{"compound": "α-cristobalite SiO2(101) with 4.9 single silanols per nm²", "system": "C atom (in C9H17N2Zr; bonded to H, 2 C and Zr; one of 5 alike) of the adsorbed product of the step O-H* + ZrCp(NMe2)3 → O-Zr(C5H5)(NMe2)2* + HNMe2, coverage 0.61 per nm²", "method": "HSE06 ΔSCF on r2SCAN+rVV10 geometries", "remark": "not checked against measurements; the product may have lower forms", "core-level C 1s binding-energy shift (relative to C bonded to H, 2 C and Zr in gaseous ZrCp(NMe2)3) [eV]": 0.40}
{"compound": "hydroxylated α-Al2O3(0001) surface with 15.3 bridging OH groups per nm²", "system": "C atom (in C2H6Si; bonded to 3 H and Si; one of 2 alike) of the adsorbed product of the step O-H* + O-SiMe2(NMe2)* → (O)2SiMe2* + HNMe2 (earlier: SiMe2(NMe2)2 binds at O-H and loses NMe2 as HNMe2), adsorbed at a surface density of 0.73 × 10¹⁴ per cm²", "method": "r2SCAN ΔSCF on r2SCAN+rVV10 geometries", "remark": "not checked against measurements; the product may have lower forms", "core-level C 1s binding-energy shift (relative to C bonded to 3 H and Si in gaseous SiMe2(NMe2)2) [eV]": -1.45, "initial-state part of the C 1s shift (relative to C bonded to 3 H and Si in gaseous SiMe2(NMe2)2) [eV]": -0.70, "final-state (screening) part of the C 1s shift (relative to C bonded to 3 H and Si in gaseous SiMe2(NMe2)2) [eV]": -0.75}
{"compound": "clean Ru(0001) surface", "system": "C atom (in C4H12N2Si; bonded to 3 H and N; one of 4 alike) of reacted SiH2(NMe2)2 (split into C4H13N2Si (on Ru) and H (on Ru)), adsorbed at a surface density of 0.99 × 10¹⁴ per cm²", "method": "r2SCAN ΔSCF on r2SCAN+rVV10 geometries", "remark": "not checked against measurements; other products may be lower; the hole is probably overscreened in this small cell; a charge-transfer final state, so the main line may lie higher", "core-level C 1s binding-energy shift (relative to C bonded to 3 H and N in gaseous SiH2(NMe2)2, after adding the adsorbate-free surface's work function) [eV]": -0.50, "final-state (screening) part of the C 1s shift (relative to C bonded to 3 H and N in gaseous SiH2(NMe2)2, after adding the adsorbate-free surface's work function) [eV]": -1.71}